First-principles data

crystal & case & functional & remark & thermodynamically stable charge state for E$_F$ at the GaAs valence band maximum [e] & stable defect charge state at E$_F$ = E$_C$ of GaAs [e] \\
\hline
interstitial H near the interface of HfO2 on GaAs(110) & 0.0 Å into the GaAs from interface 2, the lower (110) face of GaAs against HfO2, bonded to 1 H at charge +1, bonded to 1 Hf at charge -1 & HISS & one site in one model; shallow levels aren't counted; the defect moves or rebonds away from this site & 1 & -1 \\